At the rev-vdW-DF2 level, Sn2S3Se in P3m1, trigonal (+1.5% biaxial strain in the (0001) plane) shows a volume of 24.2 Å³ per atom.
According to rigid-ion Morse (force field), SrCu2O2 in I41/amd, tetragonal (+1.6% biaxial strain in the (001) plane) (remark: doubtful: it relaxed to a cell whose proportions differ from the given one's by over 8%) has an energy relative to the unstrained cell of 1.959 meV/atom and a mean in-plane stress, positive in tension of 1.374 GPa.